Simulation summary

- Cu (111), bare, reaction HfCp(NMe2)3 → C11H22HfN3* + H* (by C-H scission; HfCp(NMe2)3 = (cyclopentadienyl)tris(dimethylamido)hafnium) at a full inhibitor layer of butyltrihydroxysilane (bound by Si(nBu)(OH)3 → SiC4H11O3* + ½ H2; 5.4 per nm²), 1.48 nm² slab cell, gas phase at 10 Pa: transition-state theory on r²SCAN+rVV10 (remark: not checked against measurements; a surface atom is drawn up, over an unknown barrier; from a constrained structure, not a true saddle; the final products' energy is unknown; the reference layer relaxed to a lower form; with estimated vibrations) log10 of the net rate per site in s⁻¹, ignoring competing reactions (150 °C) -43.6, log10 of the net rate per site in s⁻¹, ignoring competing reactions (250 °C) -35.8, log10 of the net rate per site in s⁻¹, ignoring competing reactions (350 °C) -30.4
- hydroxylated wurtzite ZnO(0001) (5.6 bridging OH/nm²), reaction O-H* + HfCl4 → O-HfCl3* + HCl at a full inhibitor layer of (dimethylamino)trimethylsilane (bound by SiMe3(NMe2) + H* → SiC3H9* + C2H7N; 2.8 per nm²), 1.44 nm² slab cell, gas phase at 10 Pa: transition-state theory on rev-vdW-DF2//r²SCAN+rVV10 (remark: not checked against measurements; a surface atom is drawn up, over an unknown barrier; from a constrained structure, not a true saddle; other bonds change too; the polar slab has an unscreened field; the top may be a constrained point on the way into the layer; with estimated vibrations) log10 of the net rate per site in s⁻¹, ignoring competing reactions (150 °C) -7.4, log10 of the net rate per site in s⁻¹, ignoring competing reactions (250 °C) -6.1, log10 of the net rate per site in s⁻¹, ignoring competing reactions (350 °C) -5.2